Simulation summary

TaN(001)/monoclinic HfO2(001)/TaN(001), Ta atom (bonded to 1 O at 2.02 Å and 5 N at 2.06 to 2.22 Å; bonded to the added O; 2.3 Å into the electrode from the electrode's outer plane) at interstitial O (3.4 Å into the electrode from the electrode's outer plane) in a stack; PBEsol ΔSCF on r2SCAN geometries (remark: atoms' shifts narrowly missed their lab check; one small model of the interface; the stack has a lower, rebuilt form; includes a wider rearrangement of the stack); difference of the Ta 4f binding energy from that of gaseous TaF5 (the solid's counted from the Fermi level, and the gas's from the vacuum level) -11.10 eV; core-level Ta 4f binding-energy shift (relative to the mean line inside the electrode without the defect) 0.40 eV; initial-state part of the Ta 4f shift (relative to the mean line inside the electrode without the defect) 0.36 eV; final-state (screening) part of the Ta 4f shift (relative to the mean line inside the electrode without the defect) 0.04 eV